- a-Al2O3 on monolayer WSe2, mean line of the regular Se atoms inside the monolayer WSe2 in a stack: r2SCAN ΔSCF on HSE06+D3(BJ) geometries (remark: one small model of the interface) difference of the Se 3d binding energy from that of gaseous H2Se (the solid's counted from the valence band maximum of monolayer WSe2, and the gas's from the vacuum level) -8.28 eV